## Zr2TaC3 in I4/mmm
r2SCAN results
interband ε2 at 0.5 eV: 12
interband ε2 at 0.75 eV: 15
interband ε2 at 1 eV: 6.7
interband ε2 at 1.25 eV: 6.5
interband ε2 at 1.5 eV: 6.3
interband ε2 at 2 eV: 7.7

## LaCu11Ga in C2/m
r2SCAN results
plasma frequency: 4.31 eV
rms Fermi velocity ⟨v_F²⟩^(1/2): 5.48 ×10⁵ m/s
interconnect figure of merit ρλ: 15.5 ×10⁻¹⁶ Ω m²
lowest plasma frequency ωp: 3.56 eV
max. plasma freq.: 4.66 eV
resistivity–mean free path product along the best axis: 13.5 ×10⁻¹⁶ Ω m²

## Ag14ZnIn in Amm2
r2SCAN results
E_f: -0.01 eV/atom

## TiAgAu2 in P4/mmm
r2SCAN results
L* (CIELAB colour): 78
CIELAB red-green coordinate a*: 5
b* value: 5
colour coordinate C* (CIELAB): 7

## CoNb4S8 in P6_3/mmc
r2SCAN results
orbital-resolved DOS at EF for Co 3d (eV⁻¹ per Co atom): 0.28
orbital-resolved DOS at EF for Nb 4d (eV⁻¹ per Nb atom): 0.69
orbital-resolved DOS at EF for S 3p (eV⁻¹ per S atom): 0.12

## Y4Co2Ga5 in P2/m
r2SCAN results
E_f: -0.44 eV/atom

## Ba3In2 in C2/c
r2SCAN results
nearest-neighbour In–In distance: 2.91 Å
Ba–In nearest-neighbor distance: 3.55 Å
nearest-neighbour Ba–Ba distance: 3.77 Å

## Y2Cu4AlSi3 in P-4m2
r2SCAN results
C11: 216 GPa
C12: 44.3 GPa
C13: 98.0 GPa
C33: 173 GPa
C44: 83.1 GPa
C66: 72.4 GPa

## SrRhPdGe2 in I-4m2
r2SCAN results
DOS at the Fermi level: 0.61 per eV per atom

## MgPd2Au8 in Immm
r2SCAN results
density of states at the Fermi level with spin-orbit coupling: 0.34 per eV per atom

## Zr3Bi2Te in Cmcm
r2SCAN results
reflectance (λ = 450 nm): 46 %
reflectance (λ = 550 nm): 50 %
reflectance (λ = 633 nm): 51 %
reflectance (λ = 650 nm): 52 %

## Sc4Bi2O in I4/mmm
r2SCAN results
wavelength of the dip in R(λ): 600 nm
reflectance at the dip minimum: 30 %

## Na5US5 in C2/m
r2SCAN results
U–S nearest-neighbor distance: 2.60 Å
Na–S nearest-neighbor distance: 2.69 Å

## C10H14CdN4O4 in P-1
r²SCAN+rVV10 results
EFG Vzz (Cd): -9.78 ×10²¹ V/m²
EFG asymmetry (Cd): 0.82

## MgRhAs in P4/nmm
r2SCAN results
net magnetization: 0.07 μ_B/atom

## BaCuZnGa2 in I-4m2
r2SCAN results
Cu–Ga nearest-neighbor distance: 2.56 Å
Zn–Ga nearest-neighbor distance: 2.56 Å
Ba–Cu nearest-neighbor distance: 3.46 Å

## Li2Pb3US6 in C2/m
r2SCAN results
net magnetization: 0.00 μ_B/atom

## K3TeO3F3 in R3
r2SCAN results
E(VB) − E(VB−1): 0.13 eV

## HfRh2Si2 in I4/mmm
r2SCAN results
plasma frequency: 5.31 eV
rms Fermi velocity ⟨v_F²⟩^(1/2): 6.95 ×10⁵ m/s
interconnect figure of merit ρλ: 12.7 ×10⁻¹⁶ Ω m²
lowest plasma frequency ωp: 4.43 eV
max. plasma freq.: 6.72 eV
resistivity–mean free path product along the best axis: 8.37 ×10⁻¹⁶ Ω m²

## Ba4PbZr3O12 in Im-3m
r2SCAN results
Zr–O nearest-neighbor distance: 2.07 Å
Pb–O nearest-neighbor distance: 2.15 Å
Ba–O nearest-neighbor distance: 2.99 Å

## Yb2Cu2In in P4/mbm
r2SCAN results
incompressibility: 61 GPa

## Mg5Pd2Ga5 in C2/m
r2SCAN results
bare Drude plasma energy: 5.73 eV
unscreened plasma energy (minimum over polarisation directions): 4.94 eV
lowest-energy plasmon: 13.20 eV
localized surface plasmon resonance quality factor −ε1/ε2 at 633 nm: 0.66
solar absorptivity of the opaque material: 27 %
visible transmittance T_vis at a film thickness of 10 nm: 19 %

## CuFe2O2(PO4)2 in P21/c
r²SCAN+U results
D_calc: 3.90 g/cm³

## Ca6PtAg in Amm2
r2SCAN results
reflectance (λ = 450 nm): 57 %
reflectance (λ = 550 nm): 69 %
reflectance (λ = 633 nm): 72 %
reflectance (λ = 650 nm): 72 %